isolated slab of 6 cation layers cleaved from bulk rutile TiO2 (P42/mnm) along the (110) plane, 2×1 in-plane supercell, unpassivated by r2SCAN+rVV10 (remark: not checked against measurements) => average bond length of 2-fold coordinated surface O 1.82 Å, mean net Bader charge of surface O coordinated to 2 metal atoms -1.03 e, average bond length of 3-fold coordinated surface O 1.97 Å, mean net Bader charge of surface O coordinated to 3 metal atoms -1.21 e
unsupported 8-cation-layer ZrO2 (-101) slab cleaved from the monoclinic P21/c phase, 2×1 in-plane supercell, unpassivated by r2SCAN+rVV10 (remark: not checked against measurements) => average bond length of 2-fold coordinated surface O 2.00 Å, mean net Bader charge of surface O coordinated to 2 metal atoms -1.29 e, average bond length of 3-fold coordinated surface O 2.11 Å, mean net Bader charge of surface O coordinated to 3 metal atoms -1.31 e
unsupported 3-cation-layer HfO2 (111) slab cleaved from the monoclinic P21/c phase, without adsorbed species by r2SCAN+rVV10 (remark: not checked against measurements) => average bond length of 2-fold coordinated surface O 1.99 Å, mean net Bader charge of surface O coordinated to 2 metal atoms -1.26 e, average bond length of 3-fold coordinated surface O 2.14 Å, mean net Bader charge of surface O coordinated to 3 metal atoms -1.33 e, average bond length of 4-fold coordinated surface O 2.20 Å, mean net Bader charge of surface O coordinated to 4 metal atoms -1.34 e
freestanding Hf0.5Zr0.5O2 membrane with (100) faces and 6 cation layers, derived from the antipolar orthorhombic Pbca polymorph, Miller indices referred to a 10.0 × 5.2 × 5.1 Å cell, alternating Hf and Zr planes, 1×2 supercell, clean surfaces by r2SCAN+rVV10 (remark: not checked against measurements) => average bond length of 2-fold coordinated surface O 1.98 Å, mean net Bader charge of surface O coordinated to 2 metal atoms -1.23 e, average bond length of 4-fold coordinated surface O 2.22 Å, mean net Bader charge of surface O coordinated to 4 metal atoms -1.37 e